Calculated properties

Formula & Space group & System & Method & Remark & Interaction energy of the pair (negative for attraction) [eV] \\
\hline
Fe$_5$AgGe$_2$ & P-4m2 & dopant pair: middle & DFT-PBEsol & doubtful & -0.431 \\